{"compound": "Nb-site Sn in amorphous Ni₆₀Nb₄₀", "system": "averaged over sites", "method": "RPBE on r2SCAN geometries", "remark": "not checked against measurements; a learned potential made the glass; only 1 site gave a value; sites were chosen for an easy hop of the host's atom", "binding energy to a neighbouring Nb vacancy (positive if they attract) [eV]": 0.00}
{"compound": "Nb-site K in amorphous NbN", "system": "averaged over sites", "method": "RPBE on r2SCAN geometries", "remark": "not checked against measurements; a learned potential made the glass; some hops differ from the host atom's; only 2 sites gave a value; sites were chosen for an easy hop of the host's atom", "binding energy to a neighbouring Nb vacancy (positive if they attract) [eV]": 0.61}